Relaxed structures from a DFT study of the reaction O-GaEt2* + H2O → O-GaEt(OH)* + C2H6 (co-reactant's ligand exchange; following O-H* + GaEt3 → O-GaEt2* + C2H6; the grafted Ga is bonded to one O and one OH of the surface) on hydroxylated bixbyite In2O3(111), with 3.4 bridging OH per nm²

They can include metastable forms and reference structures, such as a clean host or a free molecule. Learned potentials proposed many of the starting structures, and made any amorphous part.

A slab (C4GaH21In48O78), relaxed in r2SCAN+rVV10 with the first 49 atoms held:
152
Lattice="14.3236 0 0 -7.1618 12.4046 0 0 0 27.5" pbc="T T F"
H 4.276 0.312 6.001
H 11.913 3.546 6
H 5.291 8.563 6
H 0.086 6.326 6.257
H -1.729 9.163 6.256
H 1.632 9.319 6.257
O 4.125 0.157 6.938
O 12.12 3.493 6.937
O 5.232 8.755 6.94
O -0.043 6.332 7.211
O 1.694 9.202 7.21
O -1.659 9.272 7.21
O 3.449 5.996 7.622
O -3.696 6.416 7.621
O 0.241 12.394 7.621
O 8.838 3.029 7.812
O 5.363 3.233 7.812
O 7.277 6.14 7.812
O 10.528 0.13 7.859
O 2.008 3.218 7.858
O 8.942 9.052 7.859
In -1.904 5.331 8.169
In 3.492 8.091 8.17
In -1.595 11.385 8.169
In 3.666 1.933 8.328
In 7.031 1.986 8.265
In 10.812 2.209 8.328
In 9.084 5.096 8.264
In 5.364 5.319 8.264
In 7 8.26 8.328
In -0.003 8.269 8.389
In 1.7 5.216 8.525
In -3.497 8.32 8.525
In 1.79 11.269 8.525
In 0.347 2.245 8.673
In -5.394 10.978 8.673
In 5.04 11.583 8.672
O 1.87 0.644 8.817
O 12.826 1.298 8.816
O 6.782 10.46 8.818
O -0.257 4.351 9.133
O 3.517 10.007 9.134
O -3.268 10.448 9.133
O 5.279 0.783 9.196
O 11.002 4.181 9.196
O 5.198 7.437 9.195
O -1.653 7.294 9.305
O 1.667 7.327 9.305
O -0.021 10.185 9.306
O 7.326 2.225 10.339
O 5.452 4.939 10.326
O 8.724 5.188 10.339
O 3.472 2.348 10.524
O 7.452 8.207 10.522
O 10.544 1.832 10.551
O 1.94 4.887 10.682
O -3.9 8.276 10.694
O 1.956 11.652 10.708
O 0.3 2.031 10.839
O -5.55 11.139 10.834
O 5.261 11.649 10.845
In 12.553 1.353 11.147
In 2.047 0.869 11.175
In 5.388 1.307 11.188
In 10.497 4.034 11.21
In 5.566 7.082 11.213
In 6.895 10.181 11.171
In 0.004 4.15 11.303
In -3.579 10.335 11.314
In 3.577 10.332 11.32
In 7.158 4.118 11.364
In 0.268 10.481 11.44
In 8.769 1.183 11.533
In 3.813 4.228 11.456
In 1.782 6.93 11.45
In 8.904 6.978 11.464
In -2.061 7.389 11.46
O -0.29 6.262 11.77
O 1.861 9.033 11.778
O -1.59 9.542 11.788
O -1.924 3.401 11.92
O 5.196 9.051 11.961
O -3.267 12.391 11.955
O 6.855 0.053 12.089
O 10.839 5.916 12.132
O 3.758 6.425 12.112
O 5.596 3.039 12.383
O 8.882 3.258 12.39
O 6.995 6.018 12.372
O 1.619 0.967 13.314
O 12.69 0.974 13.272
O 7.254 10.46 13.275
O 0.276 3.97 13.472
O 3.31 4.078 13.456
O 9.031 7.468 13.463
O -3.875 10.183 13.475
O 3.55 10.677 13.479
O 9.061 0.741 13.646
O 1.488 6.996 13.801
O -1.861 7.625 13.788
In 2.105 9.087 13.948
O 0.37 10.263 13.911
In -0.339 6.047 13.956
In -1.781 9.68 13.969
In -1.664 3.089 14.082
In 5.386 9.468 14.15
In -3.741 12.336 14.113
In 7.123 0.077 14.209
In 3.498 6.065 14.317
In 10.653 6.338 14.33
In 7.146 12.362 14.253
In 10.975 0.198 14.389
In 7.273 6.293 14.449
In 1.874 2.932 14.466
In 8.939 2.96 14.473
In 5.186 3.19 14.451
In 8.756 9.284 14.457
O 3.809 8.138 14.706
O -1.99 5.078 14.782
O -1.854 11.614 14.785
O 7.005 2.132 14.892
O 10.894 2.337 14.934
O 8.941 5.045 14.891
O 5.458 5.243 14.888
O 3.655 1.839 15.031
O 6.926 8.29 15.043
O 5.549 11.366 15.315
O 0.018 1.964 15.383
O -5.455 11.395 15.405
O 2.172 4.796 15.68
O -4.079 8.128 15.683
H -0.132 1.961 16.336
H -5.412 11.507 16.361
H 2.345 9.788 16.514
O 3.255 12.306 16.471
H 2.308 4.788 16.632
H -4.194 7.997 16.629
H 10.361 0.806 16.799
H 4.727 8.834 17.002
Ga 4.864 11.377 17.123
H 12.24 2.089 17.284
C 2.704 9.427 17.486
H 2.384 8.385 17.586
C 4.221 9.58 17.621
H 14.101 0.31 17.712
C 13.104 0.267 18.171
H 2.168 10.022 18.228
C 12.492 1.669 18.265
H 4.522 9.372 18.653
H 11.559 1.65 18.834
H -1.175 2.384 18.771
H 6.109 12.275 19.177

A slab (C2GaH17In48O79), relaxed in r2SCAN+rVV10 with the first 49 atoms held:
147
Lattice="14.3236 0 0 -7.1618 12.4046 0 0 0 27.5" pbc="T T F"
H 4.276 0.312 6.001
H 11.913 3.546 6
H 5.291 8.563 6
H 0.086 6.326 6.257
H -1.729 9.163 6.256
H 1.632 9.319 6.257
O 4.125 0.157 6.938
O 12.12 3.493 6.937
O 5.232 8.755 6.94
O -0.043 6.332 7.211
O 1.694 9.202 7.21
O -1.659 9.272 7.21
O 3.449 5.996 7.621
O -3.697 6.417 7.621
O 0.241 12.394 7.621
O 8.838 3.029 7.812
O 5.363 3.233 7.812
O 7.277 6.14 7.812
O 10.528 0.131 7.859
O 2.008 3.218 7.858
O 8.942 9.053 7.859
In -1.904 5.331 8.169
In 3.492 8.091 8.17
In -1.595 11.385 8.169
In 3.666 1.933 8.328
In 7.031 1.986 8.265
In 10.812 2.209 8.328
In 9.084 5.096 8.264
In 5.364 5.319 8.264
In 7 8.26 8.328
In -0.003 8.269 8.389
In 1.7 5.216 8.525
In -3.497 8.32 8.525
In 1.79 11.269 8.525
In 0.347 2.245 8.673
In -5.394 10.978 8.673
In 5.04 11.583 8.672
O 1.87 0.644 8.817
O 12.826 1.298 8.816
O 6.782 10.46 8.818
O -0.257 4.351 9.133
O 3.517 10.007 9.134
O -3.268 10.448 9.133
O 5.279 0.783 9.196
O 11.002 4.181 9.196
O 5.197 7.437 9.195
O -1.653 7.294 9.305
O 1.667 7.327 9.305
O -0.021 10.185 9.306
O 7.323 2.226 10.34
O 5.444 4.941 10.33
O 8.724 5.185 10.34
O 10.539 1.832 10.55
O 3.476 2.354 10.521
O 7.449 8.203 10.522
O 1.942 4.889 10.684
O -3.901 8.276 10.693
O 1.956 11.653 10.711
O 0.3 2.03 10.836
O -5.549 11.14 10.831
O 5.259 11.645 10.841
In 12.549 1.356 11.142
In 2.055 0.871 11.164
In 5.388 1.312 11.186
In 10.501 4.032 11.214
In 5.563 7.076 11.213
In 6.894 10.178 11.164
In 0.003 4.147 11.308
In -3.579 10.336 11.313
In 3.577 10.334 11.318
In 7.156 4.118 11.364
In 0.266 10.482 11.439
In 8.768 1.183 11.538
In 3.809 4.228 11.472
In 1.781 6.929 11.453
In 8.905 6.977 11.464
In -2.061 7.389 11.46
O -0.29 6.262 11.77
O 1.862 9.036 11.777
O -1.589 9.54 11.788
O -1.922 3.398 11.931
O -3.258 12.388 11.95
O 5.188 9.045 11.962
O 6.857 0.057 12.088
O 10.836 5.917 12.131
O 3.758 6.433 12.131
O 5.591 3.043 12.387
O 8.881 3.252 12.391
O 6.995 6.017 12.372
O 1.643 0.979 13.289
O 12.669 0.958 13.251
O 7.256 10.455 13.258
O 0.281 3.974 13.474
O 3.302 4.082 13.473
O 9.03 7.469 13.465
O -3.875 10.185 13.473
O 3.552 10.678 13.485
O 9.053 0.729 13.663
O 1.486 7.001 13.8
O -1.862 7.623 13.789
In 2.099 9.092 13.943
O 0.365 10.264 13.915
In -0.341 6.042 13.955
In -1.786 9.679 13.968
In -1.649 3.072 14.108
In 5.382 9.456 14.138
In -3.741 12.342 14.112
In 7.107 0.085 14.207
In 7.165 12.379 14.202
In 3.489 6.076 14.336
In 10.654 6.337 14.331
In 10.974 0.2 14.387
In 7.274 6.291 14.447
In 1.86 2.93 14.493
In 8.935 2.961 14.476
In 5.173 3.199 14.455
In 8.754 9.291 14.453
O -1.993 5.074 14.78
O 3.784 8.165 14.773
O -1.859 11.613 14.788
O 6.996 2.14 14.889
O 10.885 2.329 14.929
O 8.94 5.045 14.893
O 5.452 5.255 14.892
O 3.651 1.841 15.04
O 6.921 8.289 15.033
O -0.009 1.947 15.341
O 5.59 11.353 15.274
O -5.462 11.404 15.384
O 2.167 4.805 15.689
O -4.088 8.13 15.682
H -0.251 1.689 16.264
H -5.487 11.558 16.336
O 3.436 12.342 16.543
H 2.263 4.811 16.646
H -4.19 8.014 16.631
H 10.523 0.857 16.829
Ga 5.134 11.582 17.072
H 6.804 8.984 17.398
O 13.396 0.618 17.484
H 4.349 9.309 17.76
C 5.063 10.002 18.215
H 13.514 0.785 18.421
C 6.432 9.331 18.366
H 7.172 10.013 18.794
H 6.379 8.458 19.024
H 4.649 10.281 19.188

A slab (C2GaH17In48O79), relaxed in r2SCAN+rVV10 with the first 49 atoms held:
147
Lattice="14.3236 0 0 -7.1618 12.4046 0 0 0 27.5" pbc="T T F"
H 4.276 0.312 6.001
H 11.913 3.546 6
H 5.291 8.563 6
H 0.086 6.326 6.257
H -1.729 9.163 6.256
H 1.632 9.319 6.257
O 4.125 0.157 6.938
O 12.12 3.493 6.937
O 5.232 8.755 6.94
O -0.043 6.332 7.211
O 1.694 9.202 7.21
O -1.659 9.272 7.21
O 3.449 5.996 7.621
O -3.697 6.417 7.621
O 0.241 12.394 7.621
O 8.838 3.029 7.812
O 5.363 3.233 7.812
O 7.277 6.14 7.812
O 10.528 0.131 7.859
O 2.008 3.218 7.858
O 8.942 9.053 7.859
In -1.904 5.331 8.169
In 3.492 8.091 8.17
In -1.595 11.385 8.169
In 3.666 1.933 8.328
In 7.031 1.986 8.265
In 10.812 2.209 8.328
In 9.084 5.096 8.264
In 5.364 5.319 8.264
In 7 8.26 8.328
In -0.003 8.269 8.389
In 1.7 5.216 8.525
In -3.497 8.32 8.525
In 1.79 11.269 8.525
In 0.347 2.245 8.673
In -5.394 10.978 8.673
In 5.04 11.583 8.672
O 1.87 0.644 8.817
O 12.826 1.298 8.816
O 6.782 10.46 8.818
O -0.257 4.351 9.133
O 3.517 10.007 9.134
O -3.268 10.448 9.133
O 5.279 0.783 9.196
O 11.002 4.181 9.196
O 5.197 7.437 9.195
O -1.653 7.294 9.305
O 1.667 7.327 9.305
O -0.021 10.185 9.306
O 7.324 2.226 10.339
O 5.445 4.941 10.329
O 8.724 5.185 10.34
O 3.475 2.353 10.521
O 7.449 8.205 10.523
O 10.54 1.832 10.55
O 1.942 4.889 10.683
O -3.901 8.276 10.693
O 1.957 11.653 10.712
O 0.299 2.029 10.837
O -5.55 11.139 10.832
O 5.261 11.645 10.841
In 12.55 1.354 11.145
In 2.054 0.87 11.165
In 5.388 1.312 11.186
In 10.502 4.03 11.214
In 5.563 7.078 11.213
In 6.895 10.179 11.168
In 0.002 4.147 11.307
In -3.578 10.336 11.312
In 3.58 10.335 11.32
In 7.156 4.118 11.363
In 0.266 10.484 11.438
In 8.769 1.183 11.538
In 3.809 4.228 11.469
In 1.78 6.93 11.451
In 8.905 6.977 11.464
In -2.061 7.388 11.459
O -0.291 6.263 11.767
O 1.864 9.038 11.775
O -1.589 9.541 11.787
O -1.922 3.395 11.933
O -3.258 12.388 11.948
O 5.191 9.046 11.965
O 6.856 0.056 12.087
O 10.837 5.916 12.131
O 3.757 6.431 12.127
O 5.592 3.043 12.386
O 8.88 3.253 12.39
O 6.996 6.017 12.371
O 12.667 0.95 13.257
O 1.641 0.977 13.29
O 7.25 10.46 13.267
O 0.283 3.979 13.47
O 3.302 4.08 13.47
O 9.03 7.47 13.465
O -3.876 10.185 13.472
O 3.561 10.68 13.491
O 9.051 0.728 13.662
O 1.485 7.003 13.797
O -1.861 7.624 13.786
In 2.099 9.093 13.939
O 0.366 10.265 13.913
In -0.34 6.042 13.954
In -1.787 9.679 13.967
In -1.648 3.073 14.109
In 5.385 9.459 14.148
In -3.74 12.343 14.109
In 7.107 0.085 14.205
In 7.163 12.382 14.214
In 3.489 6.074 14.33
In 10.655 6.336 14.329
In 10.972 0.202 14.393
In 7.274 6.293 14.446
In 1.859 2.931 14.491
In 8.934 2.963 14.475
In 5.173 3.199 14.454
In 8.756 9.291 14.454
O -1.992 5.075 14.78
O 3.784 8.162 14.754
O -1.859 11.613 14.787
O 6.996 2.14 14.89
O 10.884 2.332 14.925
O 8.939 5.047 14.893
O 5.452 5.255 14.891
O 3.651 1.841 15.04
O 6.926 8.29 15.039
O -0.007 1.957 15.332
O 5.597 11.349 15.315
O -5.455 11.406 15.387
O 2.169 4.809 15.686
O -4.078 8.132 15.678
H -0.27 1.71 16.258
H -5.458 11.561 16.338
O 3.424 12.339 16.537
H 2.268 4.818 16.642
H -4.177 8.012 16.626
H 10.476 0.848 16.832
Ga 5.144 11.645 17.104
H 5.708 8.534 17.25
H 3.973 8.729 17.33
O 13.342 0.747 17.459
C 4.89 8.824 17.914
H 13.492 0.918 18.39
C 5.077 10.241 18.461
H 4.844 8.089 18.724
H 6 10.308 19.047
H 4.263 10.502 19.144

A slab (C2GaH17In48O79), relaxed in r2SCAN+rVV10 with the first 49 atoms held:
147
Lattice="14.3236 0 0 -7.1618 12.4046 0 0 0 27.5" pbc="T T F"
H 4.276 0.312 6.001
H 11.913 3.546 6
H 5.291 8.563 6
H 0.086 6.326 6.257
H -1.729 9.163 6.256
H 1.632 9.319 6.257
O 4.125 0.157 6.938
O 12.12 3.493 6.937
O 5.232 8.755 6.94
O -0.043 6.332 7.211
O 1.694 9.202 7.21
O -1.659 9.272 7.21
O 3.449 5.996 7.621
O -3.697 6.417 7.621
O 0.241 12.394 7.621
O 8.838 3.029 7.812
O 5.363 3.233 7.812
O 7.277 6.14 7.812
O 10.528 0.131 7.859
O 2.008 3.218 7.858
O 8.942 9.053 7.859
In -1.904 5.331 8.169
In 3.492 8.091 8.17
In -1.595 11.385 8.169
In 3.666 1.933 8.328
In 7.031 1.986 8.265
In 10.812 2.209 8.328
In 9.084 5.096 8.264
In 5.364 5.319 8.264
In 7 8.26 8.328
In -0.003 8.269 8.389
In 1.7 5.216 8.525
In -3.497 8.32 8.525
In 1.79 11.269 8.525
In 0.347 2.245 8.673
In -5.394 10.978 8.673
In 5.04 11.583 8.672
O 1.87 0.644 8.817
O 12.826 1.298 8.816
O 6.782 10.46 8.818
O -0.257 4.351 9.133
O 3.517 10.007 9.134
O -3.268 10.448 9.133
O 5.279 0.783 9.196
O 11.002 4.181 9.196
O 5.197 7.437 9.195
O -1.653 7.294 9.305
O 1.667 7.327 9.305
O -0.021 10.185 9.306
O 7.322 2.231 10.339
O 5.445 4.94 10.331
O 8.724 5.185 10.34
O 10.538 1.834 10.546
O 3.474 2.354 10.524
O 7.451 8.206 10.523
O 1.943 4.89 10.684
O -3.9 8.276 10.693
O 1.957 11.652 10.71
O 0.299 2.03 10.836
O -5.552 11.139 10.835
O 5.26 11.644 10.839
In 12.548 1.354 11.136
In 2.051 0.871 11.169
In 5.384 1.314 11.186
In 10.5 4.035 11.211
In 5.564 7.078 11.215
In 6.893 10.18 11.175
In 0.005 4.148 11.306
In -3.579 10.335 11.312
In 3.581 10.325 11.313
In 7.157 4.119 11.369
In 0.267 10.481 11.438
In 8.766 1.185 11.528
In 3.81 4.23 11.474
In 1.781 6.93 11.455
In 8.904 6.979 11.464
In -2.06 7.388 11.459
O -0.291 6.262 11.769
O 1.862 9.035 11.778
O -1.589 9.539 11.789
O -1.924 3.398 11.928
O -3.262 12.389 11.949
O 5.196 9.043 11.969
O 6.854 0.056 12.081
O 10.836 5.919 12.13
O 3.758 6.432 12.131
O 5.595 3.04 12.392
O 8.888 3.255 12.396
O 6.996 6.017 12.373
O 12.655 0.959 13.245
O 1.633 0.977 13.296
O 7.239 10.47 13.28
O 0.285 3.975 13.467
O 3.306 4.083 13.475
O 9.028 7.469 13.466
O -3.877 10.181 13.47
O 3.562 10.671 13.467
O 9.048 0.744 13.649
O 1.484 7.005 13.801
O -1.86 7.62 13.793
In 2.101 9.099 13.949
O 0.365 10.27 13.906
In -0.34 6.038 13.955
In -1.786 9.677 13.967
In -1.649 3.063 14.093
In -3.746 12.341 14.109
In 7.103 0.086 14.196
In 5.378 9.473 14.162
In 7.148 12.392 14.222
In 3.491 6.078 14.337
In 10.655 6.337 14.329
In 10.955 0.186 14.37
In 7.276 6.292 14.448
In 1.862 2.935 14.497
In 8.948 2.955 14.482
In 5.177 3.199 14.459
In 8.753 9.291 14.455
O -1.998 5.06 14.767
O 3.784 8.166 14.767
O -1.862 11.612 14.783
O 7.004 2.135 14.898
O 8.945 5.04 14.892
O 5.456 5.255 14.891
O 3.653 1.839 15.037
O 10.9 2.296 14.986
O 6.923 8.293 15.034
O -0.004 1.952 15.339
O 5.561 11.401 15.321
O -5.455 11.403 15.391
O 2.167 4.809 15.686
O -4.082 8.129 15.679
H -0.399 1.775 16.234
H -5.407 11.533 16.344
O 3.189 11.97 16.4
H 2.234 4.825 16.644
H -4.184 8.006 16.627
H 9.82 0.211 16.877
H 11.972 1.743 16.865
Ga 5.009 11.811 17.082
O 12.655 1.186 17.272
H 5.885 8.8 17.251
H 4.166 8.89 17.577
C 5.151 9.063 18.017
C 5.316 10.508 18.494
H 5.27 8.354 18.842
H 6.316 10.674 18.906
H 4.617 10.737 19.304

A slab (C2GaH17In48O79), relaxed in r2SCAN+rVV10 with the first 49 atoms held:
147
Lattice="14.3236 0 0 -7.1618 12.4046 0 0 0 27.5" pbc="T T F"
H 4.276 0.312 6.001
H 11.913 3.546 6
H 5.291 8.563 6
H 0.086 6.326 6.257
H -1.729 9.163 6.256
H 1.632 9.319 6.257
O 4.125 0.157 6.938
O 12.12 3.493 6.937
O 5.232 8.755 6.94
O -0.043 6.332 7.211
O 1.694 9.202 7.21
O -1.659 9.272 7.21
O 3.449 5.996 7.622
O -3.696 6.416 7.621
O 0.241 12.394 7.621
O 8.838 3.029 7.812
O 5.363 3.233 7.812
O 7.277 6.14 7.812
O 10.528 0.13 7.859
O 2.008 3.218 7.858
O 8.942 9.052 7.859
In -1.904 5.331 8.169
In 3.492 8.091 8.17
In -1.595 11.385 8.169
In 3.666 1.933 8.328
In 7.031 1.986 8.265
In 10.812 2.209 8.328
In 9.084 5.096 8.264
In 5.364 5.319 8.264
In 7 8.26 8.328
In -0.003 8.269 8.389
In 1.7 5.216 8.525
In -3.497 8.32 8.525
In 1.79 11.269 8.525
In 0.347 2.245 8.673
In -5.394 10.978 8.673
In 5.04 11.583 8.672
O 1.87 0.644 8.817
O 12.826 1.298 8.816
O 6.782 10.46 8.818
O -0.257 4.351 9.133
O 3.517 10.007 9.134
O -3.268 10.448 9.133
O 5.279 0.783 9.196
O 11.002 4.181 9.196
O 5.198 7.437 9.195
O -1.653 7.294 9.305
O 1.667 7.327 9.305
O -0.021 10.185 9.306
O 7.324 2.226 10.339
O 5.445 4.941 10.329
O 8.724 5.186 10.34
O 10.54 1.832 10.55
O 3.476 2.353 10.52
O 7.449 8.204 10.522
O 1.942 4.888 10.683
O -3.901 8.276 10.694
O 1.956 11.653 10.711
O 0.3 2.03 10.836
O -5.549 11.14 10.831
O 5.26 11.646 10.841
In 12.549 1.355 11.143
In 2.055 0.871 11.164
In 5.388 1.312 11.186
In 10.501 4.032 11.213
In 5.564 7.077 11.212
In 6.895 10.179 11.165
In 0.003 4.147 11.307
In -3.579 10.336 11.313
In 3.578 10.335 11.319
In 7.156 4.119 11.364
In 0.266 10.483 11.439
In 8.769 1.183 11.538
In 3.809 4.228 11.469
In 1.781 6.93 11.451
In 8.904 6.978 11.465
In -2.061 7.389 11.46
O -0.29 6.262 11.769
O 1.863 9.036 11.776
O -1.589 9.541 11.789
O -1.922 3.398 11.931
O -3.258 12.388 11.949
O 5.19 9.046 11.962
O 6.857 0.057 12.088
O 10.836 5.917 12.132
O 3.757 6.431 12.127
O 5.591 3.042 12.386
O 8.88 3.253 12.391
O 6.995 6.018 12.373
O 1.642 0.979 13.288
O 12.669 0.955 13.253
O 7.255 10.456 13.261
O 0.281 3.976 13.472
O 3.301 4.079 13.469
O 9.029 7.471 13.466
O -3.877 10.186 13.473
O 3.554 10.678 13.487
O 9.053 0.729 13.663
O 1.486 7.002 13.8
O -1.862 7.624 13.787
In 2.1 9.092 13.941
O 0.366 10.264 13.915
In -0.34 6.043 13.956
In -1.788 9.679 13.969
In -1.648 3.074 14.108
In 5.388 9.456 14.14
In -3.741 12.342 14.111
In 7.108 0.085 14.206
In 7.164 12.379 14.206
In 3.489 6.071 14.33
In 10.654 6.337 14.33
In 10.974 0.201 14.388
In 7.272 6.295 14.449
In 1.86 2.929 14.491
In 8.934 2.963 14.476
In 5.174 3.198 14.454
In 8.754 9.291 14.457
O -1.992 5.076 14.781
O 3.789 8.159 14.755
O -1.859 11.613 14.787
O 6.997 2.14 14.888
O 10.885 2.334 14.925
O 8.939 5.048 14.894
O 5.452 5.254 14.89
O 3.651 1.841 15.04
O 6.923 8.292 15.044
O -0.008 1.95 15.338
O 5.588 11.349 15.286
O -5.462 11.408 15.385
O 2.167 4.805 15.686
O -4.078 8.133 15.679
H -0.245 1.691 16.263
H -5.485 11.572 16.335
O 3.449 12.376 16.544
H 2.262 4.814 16.642
H -4.178 8.015 16.628
H 10.549 0.898 16.811
H 3.626 8.851 17.076
Ga 5.142 11.599 17.082
O 13.428 0.62 17.48
C 3.647 9.303 18.071
H 5.812 9.429 18.152
H 2.772 9.95 18.164
C 4.946 10.082 18.296
H 13.541 0.793 18.416
H 3.538 8.493 18.799
H 5.003 10.453 19.323

A slab (C2GaH17In48O79), relaxed in r2SCAN+rVV10 with the first 49 atoms held:
147
Lattice="14.3236 0 0 -7.1618 12.4046 0 0 0 27.5" pbc="T T F"
H 4.276 0.312 6.001
H 11.913 3.546 6
H 5.291 8.563 6
H 0.086 6.326 6.257
H -1.729 9.163 6.256
H 1.632 9.319 6.257
O 4.125 0.157 6.938
O 12.12 3.493 6.937
O 5.232 8.755 6.94
O -0.043 6.332 7.211
O 1.694 9.202 7.21
O -1.659 9.272 7.21
O 3.449 5.996 7.622
O -3.696 6.416 7.621
O 0.241 12.394 7.621
O 8.838 3.029 7.812
O 5.363 3.233 7.812
O 7.277 6.14 7.812
O 10.528 0.13 7.859
O 2.008 3.218 7.858
O 8.942 9.052 7.859
In -1.904 5.331 8.169
In 3.492 8.091 8.17
In -1.595 11.385 8.169
In 3.666 1.933 8.328
In 7.031 1.986 8.265
In 10.812 2.209 8.328
In 9.084 5.096 8.264
In 5.364 5.319 8.264
In 7 8.26 8.328
In -0.003 8.269 8.389
In 1.7 5.216 8.525
In -3.497 8.32 8.525
In 1.79 11.269 8.525
In 0.347 2.245 8.673
In -5.394 10.978 8.673
In 5.04 11.583 8.672
O 1.87 0.644 8.817
O 12.826 1.298 8.816
O 6.782 10.46 8.818
O -0.257 4.351 9.133
O 3.517 10.007 9.134
O -3.268 10.448 9.133
O 5.279 0.783 9.196
O 11.002 4.181 9.196
O 5.198 7.437 9.195
O -1.653 7.294 9.305
O 1.667 7.327 9.305
O -0.021 10.185 9.306
O 7.323 2.228 10.334
O 5.456 4.934 10.322
O 8.726 5.188 10.339
O 3.466 2.344 10.522
O 7.459 8.207 10.52
O 10.547 1.831 10.558
O 1.937 4.898 10.682
O -3.896 8.275 10.695
O 1.951 11.653 10.702
O 0.306 2.036 10.84
O -5.552 11.137 10.838
O 5.263 11.652 10.841
In 12.561 1.352 11.145
In 2.04 0.866 11.183
In 5.38 1.307 11.183
In 10.498 4.029 11.211
In 5.569 7.071 11.207
In 6.894 10.186 11.157
In 0.012 4.162 11.304
In -3.578 10.333 11.313
In 3.568 10.329 11.315
In 7.158 4.118 11.364
In 3.809 4.225 11.442
In 8.761 1.182 11.524
In 1.79 6.958 11.467
In 8.909 6.977 11.463
In -2.055 7.389 11.464
In 0.279 10.467 11.455
O -0.273 6.275 11.79
O 1.873 9.041 11.83
O -1.594 9.543 11.788
O -1.911 3.403 11.907
O 5.204 9.047 11.925
O -3.276 12.392 11.958
O 6.844 0.05 12.07
O 10.847 5.91 12.133
O 3.758 6.404 12.093
O 5.597 3.032 12.382
O 8.874 3.257 12.385
O 6.994 6.019 12.373
O 1.599 0.95 13.328
O 12.715 0.966 13.276
O 7.234 10.469 13.287
O 3.303 4.05 13.44
O 3.574 10.7 13.442
O 0.284 3.976 13.482
O 9.036 7.464 13.462
O -3.887 10.183 13.479
O 9.032 0.736 13.641
O -1.866 7.631 13.787
O 1.504 7.04 13.862
O 0.357 10.286 13.899
In -0.318 6.077 13.977
In -1.779 9.683 13.968
In -1.65 3.114 14.064
In 2.148 9.161 14.075
In 5.41 9.448 14.082
In -3.759 12.328 14.112
In 7.089 0.077 14.182
In 10.959 0.249 14.349
In 3.5 6.025 14.289
In 10.659 6.334 14.33
In 7.116 12.346 14.29
In 5.181 3.171 14.447
In 1.868 2.912 14.464
In 8.923 2.966 14.47
In 7.266 6.288 14.451
In 8.763 9.272 14.466
O 3.913 8.051 14.629
O 10.894 2.37 14.819
O -1.969 5.097 14.791
O -1.878 11.614 14.793
O 6.998 2.118 14.901
O 8.938 5.048 14.895
O 5.464 5.213 14.888
O 3.648 1.826 15.036
O 6.938 8.291 15.048
O 0.004 1.93 15.407
O 5.414 11.326 15.356
O -5.496 11.383 15.422
O 2.181 4.761 15.682
O -4.073 8.121 15.691
H 3.31 8.845 16.22
O 2.89 9.724 16.292
H -0.147 1.952 16.358
H -5.431 11.484 16.378
O 10.354 0.038 16.474
H 2.358 4.732 16.627
H -4.199 7.98 16.633
H 2.265 12.277 16.67
Ga 4.257 10.923 16.823
H 6.982 11.783 17.834
H 5.685 9.707 18.496
C 5.221 10.697 18.503
H 12.987 0.379 18.704
C 6.278 11.79 18.671
H 4.511 10.707 19.333
H 6.857 11.663 19.59
